Formula, System, Functional, Remark, ¹⁷O NMR quadrupolar coupling parameter C_Q [MHz]
amorphous InGaZnO4, "O atom (bonded to 1 In, 1 Ga and 2 Zn at 1.86 to 2.23 Å), quenched sample no. 5, free of defects", LAK on r2SCAN geometries, such values missed their lab check; a learned potential made the glass, -1.86
"amorphous mixed oxide of indium, gallium and zinc in the atomic proportions 4:2:3", "O atom (bonded to 2 In and 2 Zn at 1.93 to 2.24 Å), quenched sample no. 1, free of defects", LAK on r2SCAN geometries, such values missed their lab check; a learned potential made the glass, -1.92
amorphous Ga2O3, "O atom (bonded to 3 Ga at 1.82 to 1.87 Å), quenched sample no. 1, free of defects", r2SCAN with semicore states, such values missed their lab check; a learned potential made the glass, 4.95